BaLa2ScO5 in Immm, No. 71
functional: DFT (r2SCAN)
shear modulus: 59.3 GPa
Young's modulus: 153 GPa
Poisson ratio: 0.29
density: 6.16 g/cm³
hydrostatic bulk modulus: 120 GPa
universal anisotropy index: 0.29

ZnMn2CrO6 in P1, No. 1
functional: r2SCAN+U
shear modulus: 73.1 GPa
Young's modulus: 195 GPa
Poisson ratio: 0.34
density: 5.42 g/cm³
hydrostatic bulk modulus: 195 GPa
universal anisotropy index: 0.89

V6WMo2 in Fmmm, No. 69
functional: DFT (r2SCAN)
shear modulus: 73.8 GPa
Young's modulus: 199 GPa
Poisson ratio: 0.35
density: 8.93 g/cm³
hydrostatic bulk modulus: 225 GPa
universal anisotropy index: 0.31

La2Rh4ZnSn3 in P-4m2
functional: DFT (r2SCAN)
shear modulus: 20.8 GPa
Young's modulus: 59.0 GPa
Poisson ratio: 0.42
density: 8.73 g/cm³
hydrostatic bulk modulus: 118 GPa
universal anisotropy index: 0.29